formula & system & functional & remark & HOMO offset relative to the polar orthorhombic Pca2_1 phase, with levels aligned at the anions [eV] & anion-aligned conduction band edge, with the polar Pca21 phase's conduction band edge as zero [eV] \\
\hline
vacancy-compensated N-doped ZrO2 (monoclinic, P21/c) with 3.12% N on anion sites and 1.56% vacancies on O sites & σ = 0, Zr32O61N2 supercell & HSE06 on r2SCAN+rVV10 geometries & not checked against measurements & -0.09 & 0.09 \\
antipolar Pbca phase of HfO2 with 6.25% Ti substitution on the cation sublattice & zero external stress, random alloy modelled by one Hf30Ti2O64 SQS & HSE06 on r2SCAN+rVV10 geometries & not checked against measurements & -0.11 & -0.10 \\
monoclinic (P21/c) HfO2 with Ga on 12.5% of the cation sites and Ta on 12.5% of the cation sites & stress-free, one quasi-random Hf24Ga4Ta4O64 cell & HSE06 on r2SCAN+rVV10 geometries & not checked against measurements & 0.01 & -0.26 \\
In,Ta:ZrO2, orthorhombic Pbcn, 12.5% In + 12.5% Ta on cation sites & zero external stress, random alloy modelled by one Zr24In4Ta4O64 SQS & HSE06 on r2SCAN+rVV10 geometries & not checked against measurements & -0.28 & 0.08 \\
orthorhombic antipolar HfO2 (space group No. 61, Pbca) containing cobalt on 9.38% of its cation sites and charge-balancing oxygen vacancies on 4.69% of its O sites & zero external stress, random alloy modelled by one Hf29Co3O61 SQS & HSE06 on r2SCAN+rVV10 geometries & not checked against measurements & -0.21 & 0.11 \\
monoclinic (P21/c) HfO2 with Y on 12.5% of the cation sites and Ta on 12.5% of the cation sites & stress-free, one quasi-random Hf24Y4Ta4O64 cell & HSE06 on r2SCAN+rVV10 geometries & not checked against measurements & 0.02 & -0.20 \\
antipolar orthorhombic (Pbca) HfO2 with Te on 12.5% of the cation sites & stress-free, one quasi-random Hf28Te4O64 cell & HSE06 on r2SCAN+rVV10 geometries & not checked against measurements & 0.06 & -0.16 \\
vacancy-compensated Gd-doped ZrO2 (monoclinic, P21/c) with 18.8% Gd on cation sites and 4.69% vacancies on O sites & zero external stress, random alloy modelled by one Zr26Gd6O61 SQS & HSE06 on r2SCAN+rVV10 geometries & not checked against measurements; the polar phase is strongly distorted; a more distorted form of the stress-free polar phase is lower; 4f levels left out & -0.09 & 0.07 \\
orthorhombic antipolar HfO2 (space group No. 61, Pbca) containing gadolinium on 12.5% of its cation sites and charge-balancing oxygen vacancies on 3.12% of its O sites & zero external stress, random alloy modelled by one Hf28Gd4O62 SQS & HSE06 on r2SCAN+rVV10 geometries & not checked against measurements; 4f levels left out & -0.06 & -0.03 \\
monoclinic (P21/c) HfO2 with La on 3.12% and Al on 3.12% of cation sites and compensating vacancies on 1.56% of O sites & zero external stress, random alloy modelled by one Hf30LaAlO63 SQS & HSE06 on r2SCAN+rVV10 geometries & not checked against measurements & 0.07 & -0.15 \\
tetragonal (P42/nmc) ZrO2 with Nb on 12.5% of the cation sites and N on 6.25% of the anion sites & stress-free, one quasi-random Zr28Nb4O60N4 cell & HSE06 on r2SCAN+rVV10 geometries & not checked against measurements & -0.12 & 0.27 \\
orthorhombic Pbca (antipolar) ZrO2 doped with Y at a 6.25% cation-site fraction and O-deficient through 1.56% compensating and 1.56% uncompensated O-site vacancies & zero external stress, random alloy modelled by one Zr30Y2O62 SQS & HSE06 on r2SCAN+rVV10 geometries & not checked against measurements & -0.07 & -0.09 \\
Pbcn-phase HfO2 with Sc substituting 12.5% of the cations, compensated by O vacancies at 3.12% of O sites & zero external stress, random alloy modelled by one Hf28Sc4O62 SQS & HSE06 on r2SCAN+rVV10 geometries & not checked against measurements & -0.38 & -0.30 \\
Gd-doped tetragonal (P42/nmc) Hf0.5Zr0.5O2 with Gd on 18.8% of cation sites and compensating vacancies on 4.69% of O sites & zero external stress, random alloy modelled by one Hf13Zr13Gd6O61 SQS & HSE06 on r2SCAN+rVV10 geometries & not checked against measurements; the polar phase is strongly distorted; a more distorted form of the stress-free polar phase is lower; the tetragonal cell is distorted, and is tetragonal only on average; nearer to cubic than to tetragonal; 4f levels left out & -0.02 & 0.24 \\
monoclinic (P21/c) HfO2 with Al on 12.5% of the cation sites and compensating vacancies on 3.12% of the O sites, with the dopants clustered on neighbouring sites & σ = 0, Hf28Al4O62 supercell & HSE06 on r2SCAN+rVV10 geometries & not checked against measurements & 0.11 & -0.03 \\
tetragonal (P42/nmc) Hf0.5Zr0.5O2 with Y on 12.5% of the cation sites, Ge on 6.25% of the cation sites and compensating vacancies on 3.12% of the O sites & stress-free, one quasi-random Hf13Zr13Y4Ge2O62 cell & HSE06 on r2SCAN+rVV10 geometries & not checked against measurements & 0.04 & 0.21 \\